Calculations on trigonal RbLaSnBr$_6$ (space group P312) with DFT (PBEsol) yield a frequency of the lowest Γ-point optical mode (negative values denote imaginary frequencies) of 13.71 cm^-1, a ⟨ε$_∞$⟩ of 3.432, a long-wavelength index of refraction (isotropic average) of 1.853 and a signed birefringence (n$_ε$ − n$_ω$) of -0.188.
Calculations on tetragonal SrAu$_2$ZnSn (space group I-4m2) with DFT (PBEsol) yield a frequency of the lowest Γ-point optical mode (negative values denote imaginary frequencies) of 45.41 cm^-1, a phonon contribution to the basal-plane electrical resistivity at 300 K of 24.18 μΩ-cm, a phonon-induced electrical resistivity in the c direction at 300 K of 36.88 μΩ-cm, an electron-phonon coupling constant λ of 0.657 and a mean free path of electrons at 300 K of 5.126 nm.
Calculations on tetragonal MgAlIn$_2$ (space group I-4m2) (+3% (001) biaxial strain) with MACE-MPA-0 (machine-learned potential) yield a frequency of the lowest Γ-point optical mode (negative values denote imaginary frequencies) of 81.02 cm^-1.
Calculations on tetragonal SnTe$_3$ (space group P4/mmm) with PET-OMat-S (machine-learned potential) yield a frequency of the lowest Γ-point optical mode (negative values denote imaginary frequencies) of -41.30 cm^-1.
Calculations on orthorhombic W$_2$RhNi (space group Pmm2) with MACE-MPA-0 (machine-learned potential) yield a frequency of the lowest Γ-point optical mode (negative values denote imaginary frequencies) of 63.51 cm^-1.
Calculations on tetragonal ordered Sr$_{0.75}$Ca$_{0.25}$F$_2$ (space group I4/mmm) with DFT (r2SCAN) yield a frequency of the lowest Γ-point optical mode (negative values denote imaginary frequencies) of 129.6 cm^-1.
Calculations on cubic HfAuCuAl (space group F-43m) with HISS yield a frequency of the lowest Γ-point optical mode (negative values denote imaginary frequencies) of 108.2 cm^-1.
With DFT (r2SCAN), we obtain for tetragonal Tl$_2$HSI (space group P4mm) a frequency of the lowest Γ-point optical mode (negative values denote imaginary frequencies) of -49.50 cm^-1, a ⟨ε$_∞$⟩ of 5.786 and a long-wavelength index of refraction (isotropic average) of 2.405.